Calculated properties

Within HSE06 hybrid DFT, In_{Ga}^{0} (site 2 of 4) in In2Ga2P3As (space group Pm, no. 6) (32-atom supercell, referenced to the pure elements) is found to have a formation enthalpy of 0.33 eV.
Within r2SCAN meta-GGA, Va_{In}^{0} (site 3 of 5) in Ba2AgIn7 (space group P-4m2, no. 115) (30-atom supercell, referenced to the pure elements) is found to have a formation enthalpy of 0.80 eV.
Within r²SCAN+SOC, In_{Ga}^{0} (site 2 of 2) in InGa2Al3Sb6 (space group Cm, no. 8) (36-atom supercell, referenced to the pure elements) (remark: doubtful: it includes the strain energy of another functional's geometry) is found to have a formation enthalpy of 0.05 eV.
Within r2SCAN meta-GGA, Sn_{i}^{0} in YInSnBr6 (space group P312, no. 149) (27-atom supercell, referenced to the pure elements) is found to have a formation enthalpy of 1.54 eV.
Va_{Ti}^{0} in TiCrIr6 (space group P4/mmm, no. 123) (32-atom supercell, referenced to the pure elements) was studied in DFT (PBEsol), where its formation enthalpy equals 4.82 eV.
Within PET-OMat-S (machine-learned potential), Te_{i}^{0} in WMoS2Te2 (space group P-3m1, no. 164) (48-atom supercell, referenced to the pure elements) (remark: doubtful: it includes the strain energy of another functional's geometry) is found to have a formation enthalpy of 2.99 eV.
Sn_{Si}^{0} (3-fold site) in GeSi2C2Sn (space group P6_3mc, no. 186) (36-atom supercell, referenced to the pure elements) was studied in DFT (PBEsol), where its formation enthalpy equals -0.06 eV.
Within r²SCAN+rVV10, Va_{B}^{0} (site 2 of 3) in Ta3W3B4 (space group C2, no. 5) (30-atom supercell, referenced to the pure elements) (remark: doubtful: it includes the strain energy of another functional's geometry) is found to have a formation enthalpy of 2.28 eV.
Va_{Si}^{0} (next to 5 Si, 3 Ti and 2 V) in TiV2Si6 (space group C222, no. 21) (36-atom supercell, referenced to the pure elements) was studied in r2SCAN meta-GGA, where its formation enthalpy equals 2.58 eV.
Al_{Ge}^{0} in Ta6AlGe (space group Pm-3, no. 200) (32-atom supercell, referenced to the pure elements) was studied in HSE06 hybrid DFT (remark: doubtful: it includes the strain energy of another functional's geometry), where its formation enthalpy equals 0.43 eV.
Within MACE-MPA-0 (machine-learned potential), H_{i}^{0} in Y6As5Bi (space group C2/m, no. 12) (36-atom supercell, referenced to the pure elements) is found to have a formation enthalpy of 0.66 eV.
Within rev-vdW-DF2, Cl_{S}^{0} in ZrSHCl (space group R3m, no. 160) (28-atom supercell, referenced to the pure elements) is found to have a formation enthalpy of 0.69 eV.
Within MACE-MPA-0 (machine-learned potential), Ti_{i}^{0} in Ti5Co3 (space group P6_3/mcm, no. 193) (32-atom simulation cell, Co-rich chemical potentials) is found to have a formation enthalpy of 2.44 eV.
Va_{Zn}^{0} in YZr2Zn (space group P4mm, no. 99) (32-atom supercell, referenced to the pure elements) was studied in DFT (PBEsol), where its formation enthalpy equals 1.32 eV.
Va_{Cd}^{0} (site 1 of 3) in Cd3ZnS2Te2 (space group Pm, no. 6) (32-atom supercell, referenced to the pure elements) was studied in DFT (PBEsol), where its formation enthalpy equals 2.93 eV.
Ti_{Sn}^{0} (site 1 of 2) in TiSn2PtSe8 (space group P1, no. 1) (24-atom supercell, referenced to the pure elements) was studied in GAM (remark: doubtful: it includes the strain energy of another functional's geometry), where its formation enthalpy equals -0.85 eV.
Within mBEEF, Va_{Ni}^{0} (site 3 of 4) in LaY3Ni8 (space group Cm, no. 8) (36-atom supercell, referenced to the pure elements) (remark: doubtful: it includes the strain energy of another functional's geometry) is found to have a formation enthalpy of 1.92 eV.
Va_{Te}^{0} in antiperovskite Na3TeH (40-atom supercell, referenced to the pure elements) was studied in r²SCAN+rVV10, where its formation enthalpy equals 4.61 eV.
A neutral Te vacancy (site 3 of 3) in Pb6SeTe5 (space group Pmmm) (24-atom cell, from the pure elements) was studied in BEEF-vdW (remark: doubtful: it includes the strain energy of another functional's geometry), where its formation enthalpy equals 1.97 eV.
A neutral Au vacancy (4-fold site) in YAu2GaAl (space group P4/nmm) (30-atom cell, from the pure elements) was studied in r²SCAN-L (remark: doubtful: it includes the strain energy of another functional's geometry), where its formation enthalpy equals 0.89 eV.
Va_{Al}^{0} in Sc2FeAl4Si2 (space group I4/mmm, no. 139) (36-atom supercell, referenced to the pure elements) was studied in r2SCAN meta-GGA, where its formation enthalpy equals 2.38 eV.
Within DFT (PBEsol), S_{Te}^{0} (site 1 of 5) in Zn6STe5 (space group Pm, no. 6) (24-atom supercell, referenced to the pure elements) is found to have a formation enthalpy of -0.50 eV.
Within PET-OMAD-S (machine-learned potential), Va_{Bi}^{0} (5-fold site) in Sr2Pd4GeBi3 (space group P-4m2, no. 115) (30-atom supercell, referenced to the pure elements) is found to have a formation enthalpy of 1.71 eV.
Va_{Ru}^{0} in Mo2CrRuN4 (space group P3m1, no. 156) (32-atom supercell, referenced to the pure elements) was studied in DFT-LDA (remark: doubtful: it includes the strain energy of another functional's geometry), where its formation enthalpy equals -1.59 eV.